- In<sub>3</sub>Te<sub>2</sub>S [Imm2]: r²SCAN computed band gap 0.0 eV
- LuMgF<sub>5</sub> [P2<sub>1</sub>/c]: r²SCAN computed band gap 7.5 eV
- Ag<sub>2</sub>CuSbS<sub>4</sub> [I-42m]: HSE computed band gap 1.0 eV
- Tb<sub>2</sub>CoGeO<sub>6</sub> [R-3]: HSE (remark: 4f levels left out) computed band gap 4.2 eV
- In<sub>4</sub>S<sub>3</sub> [Pnnm]: evGW0 computed band gap 1.4 eV
- YZr<sub>2</sub>Co<sub>2</sub>NiSb<sub>3</sub> [P3m1]: HSE computed band gap 1.1 eV
- AuSi<sub>3</sub>C<sub>4</sub>As [P3m1]: HSE computed band gap 0.6 eV
- V<sub>2</sub>B<sub>2</sub>C [R-3m]: r²SCAN computed band gap 0.0 eV
- Ta<sub>6</sub>AlSn [Pm-3]: r²SCAN computed band gap 0.0 eV
- Ga<sub>3</sub>AlAs<sub>4</sub> [P3m1]: HSE computed band gap 1.5 eV; vs measured: Ga0.75Al0.25As (alloy, F-43m): band gap = 1.81 eV (film, 300 K, direct, reflectivity)
- SrScO(BO<sub>3</sub>) [Pnma]: r²SCAN computed band gap 4.6 eV
- MgGa<sub>2</sub>SnAs<sub>4</sub> [I-42m]: HSE computed band gap 1.2 eV
- Y2SbO4(AsO4) [P2/c]: HSE computed band gap 4.9 eV
- BeBCN<sub>3</sub> [P6<sub>3</sub>/m]: HSE computed band gap 3.2 eV
- NaRhGeO4 [P21/m]: HSE computed band gap 3.7 eV
- SrZnI<sub>4</sub> [Pnma]: HSE computed band gap 4.0 eV
- In4CaBaAs2P2 [P-3m1, #164]: HSE computed band gap 0.7 eV
- LiW<sub>3</sub>O<sub>8</sub> [P-1]: HSE computed band gap 0.7 eV
- ScMo<sub>6</sub>As<sub>2</sub>Se<sub>6</sub> [R-3]: r²SCAN computed band gap 0.0 eV
- BiSb [P6<sub>3</sub>mc]: HSE06 with spin-orbit coupling computed band gap 0.0 eV
- Ti<sub>2</sub>V<sub>2</sub>W<sub>2</sub>MoZn [P4mm]: LDA computed band gap 0.0 eV
- Mg<sub>3</sub>WN<sub>4</sub> [Pmn2<sub>1</sub>]: DD-r²SCANH with spin-orbit coupling computed band gap 5.6 eV
- ScPtH [P4/mmm]: GGA-PBEsol computed band gap 0.0 eV
- LiBaIrF<sub>6</sub> [P2<sub>1</sub>/c]: HSE computed band gap 4.8 eV